Simulation summary

## Ba2YInS5 (Cmc21), at 300 K
r2SCAN+rVV10 results
intragranular κ_lat along the a axis (grain size 100 nm): 2.9 W m⁻¹ K⁻¹
intragrain lattice thermal conductivity along b for a grain size of 100 nm: 0.79 W m⁻¹ K⁻¹
lattice contribution to the thermal conductivity along c within one grain of size 100 nm: 1.1 W m⁻¹ K⁻¹

## MnP4 (Cc), 600 K
DFT (r2SCAN) results
intragranular κ_lat along the a axis (grain size 100 nm): 14 W m⁻¹ K⁻¹
intragrain lattice thermal conductivity along b for a grain size of 100 nm: 11 W m⁻¹ K⁻¹
lattice contribution to the thermal conductivity along c within one grain of size 100 nm: 10 W m⁻¹ K⁻¹